[r2SCAN] AgCo4MnTe2Se6 (space group R3m): E_form = -0.34 eV per atom
[PBEsol] Ge2Bi2Se5 (space group Cm): E_form = -0.27 eV per atom
[HSE06] Pb6SeS3Te2 (space group C2): E_form = -0.50 eV per atom
[PET-OMAD-S (machine-learned potential)] MnP-type PdGe (space group Pnma): E_form = -0.52 eV per atom
[PBEsol] Li6Ac2As3P (space group Cm): E_form = -0.99 eV per atom
[r2SCAN] Ta3VW4 (space group P4/mmm): E_form = -0.07 eV per atom
[MS-B86bl] Pt6Pd2Cu (space group P-6m2): E_form = 0.00 eV per atom
[r2SCAN] IrBiO4 (space group P21/c): E_form = -1.01 eV per atom
[HSE06] Cd2Sn4Se5S (space group Cmmm) (remark: doubtful: it includes the strain energy of another functional's geometry): E_form = -0.44 eV per atom
[PET-OMat-S (machine-learned potential)] IrRuPt8Ni2Si8 (space group Pm): E_form = -0.58 eV per atom
[vdW-DF-C09] HfNi2As2 (space group P-3m1) (remark: doubtful: it includes the strain energy of another functional's geometry): E_form = -0.50 eV per atom
[r2SCAN] CaMgLa2 (space group P4mm): E_form = -0.02 eV per atom
[PET-MAD-S 1.6 (machine-learned potential)] TaGe2 (space group P6222): E_form = -0.19 eV per atom
[PBEsol+D3] Cs2InBr5 (space group P4/mmm): E_form = -1.83 eV per atom
[PET-OMat-S (machine-learned potential)] HoTiGe (space group P4/nmm): E_form = -0.71 eV per atom
[HSE06] Hf2TaNi (space group P4/mmm) (remark: doubtful: it includes the strain energy of another functional's geometry): E_form = -0.14 eV per atom
[MS-PBEl] Pt3Pd7 (space group C2/m) (remark: doubtful: it includes the strain energy of another functional's geometry): E_form = -0.02 eV per atom
[PET-OMat-S (machine-learned potential)] Fe2Au4Pd3 (space group C2/m): E_form = -0.04 eV per atom
[LDA] CaPb4S5 (space group Immm) (remark: doubtful: it includes the strain energy of another functional's geometry): E_form = -0.94 eV per atom
[PBEsol] Mo12Sn3Pb (space group Fm-3): E_form = 0.11 eV per atom
[vdW-DF-cx] kyanite (Al2SiO5) (space group P-1) (remark: doubtful: it includes the strain energy of another functional's geometry): E_form = -3.14 eV per atom [lab value: formation enthalpy = -2593.8 kJ/mol, or -3.3604 eV/atom (kyanite, 298.15 K)]
[PBEsol] Zn2SSe (space group Pmn21): E_form = -0.73 eV per atom
[MACE-MPA-0 (machine-learned potential)] Fe4Pd3Pt2 (space group Imm2): E_form = -0.11 eV per atom
[PBEsol] ScAuZnIn (space group F-43m): E_form = -0.49 eV per atom